Relaxed structures from a DFT study of these cases:
- bis(cyclopentadienyl)ruthenium adsorbed on β-Si3N4(0001) with 6.0 Cl and 6.0 NH per nm²
- the reaction N-H* + RuCp2 → N-Ru(C5H5)* + CpH (RuCp2 = bis(cyclopentadienyl)ruthenium) on β-Si3N4(0001) with 6.0 Cl and 6.0 NH per nm²

They can include metastable forms and reference structures, such as a clean host or a free molecule. Learned potentials proposed many of the starting structures, and made any amorphous part.

A slab (C5Cl9H31N60RuSi45), relaxed in r2SCAN+rVV10 with the first 60 atoms held:
151
Lattice="13.1581 0 0 -6.5791 11.3953 0 0 0 30" pbc="T T F"
H 10.907 0.976 6
H 6.859 1.361 6
H 1.971 1.461 6
H 4.328 4.775 6
H 0.28 5.159 6
H 8.55 5.26 6
H -2.251 8.573 6
H 6.859 8.958 6
H 1.971 9.058 6
H 4.546 1.866 6.36
H -0.657 2.727 6.36
H 9.269 3.005 6.359
H -2.033 5.664 6.36
H 5.922 6.525 6.36
H 2.689 6.803 6.359
H 4.546 9.463 6.36
H -0.657 10.323 6.36
H -3.89 10.602 6.359
N 8.772 0 7.197
Si 10.487 0.212 7.197
Si 7.731 1.379 7.197
Si 1.52 2.207 7.197
N -0.203 2.392 7.197
N 4.609 2.426 7.197
N 8.752 2.779 7.197
N 2.193 3.798 7.197
Si 3.908 4.011 7.197
Si 1.152 5.177 7.197
Si 8.099 6.006 7.197
N -1.97 6.225 7.197
N 6.376 6.191 7.197
N 2.173 6.577 7.197
N -4.386 7.597 7.197
Si -2.672 7.809 7.197
Si 7.731 8.975 7.197
Si 1.52 9.804 7.197
N -0.203 9.989 7.197
N 4.609 10.023 7.197
N -4.406 10.375 7.197
N 4.386 0 8.649
N 10.985 1.02 8.649
N 1.97 1.372 8.649
N 6.783 1.406 8.649
Si 5.059 1.591 8.649
Si -1.152 2.42 8.649
Si 9.251 3.586 8.649
N -2.193 3.799 8.649
N 4.406 4.818 8.649
N 0.203 5.205 8.649
N 8.549 5.171 8.649
Si -1.52 5.389 8.649
Si 5.427 6.218 8.649
Si 2.672 7.384 8.649
N 4.386 7.597 8.649
N -2.173 8.617 8.649
N 1.97 8.969 8.649
N 6.782 9.003 8.649
Si 5.059 9.188 8.649
Si -1.152 10.017 8.649
Si -3.908 11.183 8.649
Si 10.504 0.19 10.108
Si 7.741 1.375 10.092
Si 1.51 2.214 10.094
N -0.216 2.385 10.097
N 4.625 2.426 10.096
N 8.754 2.783 10.087
N 2.199 3.8 10.106
Si 3.916 4.009 10.099
Si 1.165 5.185 10.095
Si 8.094 6.01 10.091
N -1.959 6.212 10.101
N 6.368 6.195 10.096
N 2.185 6.59 10.099
N -4.386 7.601 10.101
Si -2.668 7.798 10.093
Si 7.726 8.981 10.091
Si 1.519 9.807 10.097
N -0.209 9.992 10.084
N 4.632 10.004 10.141
N -4.411 10.386 10.093
N 2.201 11.391 10.108
N 1.984 1.388 11.544
N 6.79 1.37 11.542
Si 5.079 1.591 11.549
Si 9.246 3.581 11.545
N 4.401 4.836 11.548
N 0.219 5.178 11.548
N 8.582 5.176 11.53
N -2.169 8.621 11.538
Si -1.171 10.032 11.524
Si -3.912 11.204 11.54
N 4.373 0.013 11.617
N 10.967 1.007 11.563
Si -1.163 2.391 11.56
Si -1.499 5.364 11.551
Si 5.425 6.235 11.557
Si 2.689 7.4 11.559
N 1.975 8.976 11.554
N 6.792 8.985 11.558
N 10.965 3.782 11.65
N 4.397 7.619 11.678
Si 5.067 9.236 11.698
N -0.119 2.406 12.908
N 4.597 2.484 12.919
N 8.666 2.737 12.902
N 6.466 6.188 12.91
N -1.946 6.264 12.925
N 2.173 6.501 12.91
Si 7.818 8.921 12.914
N -0.167 10.072 12.876
N -4.415 10.323 12.913
Si 10.498 0.163 13.02
Si 7.745 1.326 12.982
Si 1.551 2.224 12.985
Si 3.904 4.022 12.985
Si 1.173 5.147 12.985
Si 8.144 6.003 12.97
N -4.322 7.567 13.008
Si -2.635 7.797 12.974
Si 1.496 9.813 12.982
N 2.214 3.793 13.07
N 2.21 11.362 13.099
N 4.669 10.066 13.15
H 9.177 2.957 13.747
H -0.63 10.285 13.75
H 4.614 1.962 13.786
H -0.576 2.687 13.765
H -1.945 5.741 13.791
H 6.005 6.413 13.782
H 2.659 6.746 13.764
H -3.907 10.542 13.76
Cl 10.848 1.453 14.652
Cl 1.641 8.788 14.749
Cl 2.048 1.331 14.793
Cl 6.732 1.333 14.802
Cl 4.413 4.903 14.798
Cl 0.176 5.139 14.806
Cl 8.655 5.153 14.787
Cl -2.167 8.69 14.785
Cl 6.986 8.711 14.824
Ru 4.988 9.712 15.433
H 2.534 10.875 16.538
H 2.973 8.199 16.808
C 3.463 10.394 16.801
C 3.693 8.988 16.947
H 11.482 0.701 17.022
C 4.711 11.038 17.067
C 5.053 8.778 17.333
C 5.687 10.05 17.405
H 5.521 7.816 17.488
H 6.727 10.239 17.625
